Formula; Case; Method; Remark; log10 of the reverse rate constant in s⁻¹ at 300 °C, per site at unit coverages
H loss from AlH(CH3)2F* to give Al(CH3)2F* and H* on the Al-terminated (100) facet of RuAl already carrying 13.0 F adatoms per nm²; cell cross-section 1.07 nm^2; harmonic transition-state theory on r²SCAN+rVV10//rev-vdW-DF2; "the same calculation in rev-vdW-DF2 missed its lab check on clean surfaces' barriers; the layer rearranges into a higher form than its reference, and a lower one may exist; an adsorbed state may be short-lived; the surface itself rearranges; no saddle, and the path may rise further"; 8.3
loss of one Cl atom from adsorbed Zn(C2H5)Cl to the Rh(111) surface, leaving Zn(C2H5)* and Cl*; -; harmonic transition-state theory on RPBE//rev-vdW-DF2; "no saddle, as the path falls straight to the products; a reactant or product has no intact minimum"; 9.0